NbHfPt2S8 (C2/m) was studied in HSEsol, where its computed band gap equals 0.00 eV.

Within HSEsol, intermetallic Pt2Cu3 (I4/mmm) is found to have a computed band gap of 0.00 eV.

Within r2SCAN meta-GGA, Be3Zn4S5Se2 (R3m) ([1-100], [0001] shear strain component = +4.5%) is found to have a computed band gap of 3.20 eV.

Within HISS, intermetallic Ru2FeAl (Fm-3m) (biaxially strained by +1.6% in the (110) plane, cell otherwise fixed) (remark: not the ground state) is found to have a computed band gap of 0.00 eV.

Within GGA-PBEsol, the molybdenum manganese arsenide MoMnAs (P-43m) (+0.75% uniaxial strain parallel to [110]) is found to have a computed band gap of 0.00 eV.

Within HSE06+D3(BJ), arsenious sulfide (Pnma) (with the lattice vectors of As2Se3) is found to have a computed band gap of 1.68 eV. In the lab, unstrained As2S3 (amorphous, glass) shows a band gap of 2.5 eV.

Within HSE06 hybrid DFT, intermetallic TaSn2 (P6222) is found to have a computed band gap of 0.00 eV.

intermetallic ScZr2In3 (Cmmm) (-1.2% (010) biaxial strain) was studied in GGA-PBEsol, where its computed band gap equals 0.00 eV.

CaSnTeO6 (P312) (uniaxial ε_[1-100] = +3%, ε⊥ = 0) was studied in SG4, where its computed band gap equals 2.42 eV.

CsIBr (Cm) (Cm ordered phase, 100% dissimilar pairs) was studied in GGA-PBEsol, where its computed band gap equals 1.75 eV.

BaSrLaBiO6 (Cm) (with the lattice vectors of BaSrLaTaO6) was studied in GW (G0W0@r2SCAN), where its computed band gap equals 4.07 eV.

InSeO3H (P-1) (on the lattice of InSeO3F) was studied in HSE06 hybrid DFT, where its computed band gap equals 3.74 eV.

Within HSE06 hybrid DFT, AlIn2N2P (P3m1) is found to have a computed band gap of 0.00 eV.

Mg3SnZn3O7 (R3m) was studied in GGA-PBEsol, where its computed band gap equals 0.00 eV.

intermetallic TaRuPd4 (F-43m) (with the lattice vectors of TaRuNi4) was studied in PBEsol+DMFT, where its computed band gap equals 0.00 eV.

Within MS0, intermetallic Pd4Ag5 (C2/m) (-0.75% (001) biaxial strain) is found to have a computed band gap of 0.00 eV.